Calculated properties

With DFT-HSE06, we obtain for BaSrAg2Zn2 (P-3m1, trigonal) a density of states within about 0.2 eV of the Fermi level of 0.535 states/eV per atom.

With r2SCAN+D3(BJ)-ATM, we obtain for the RhPd5(010) surface (Cmmm, orthorhombic) (5.8 Å film) a density of states within about 0.2 eV of the Fermi level of 2.068 states/eV per atom.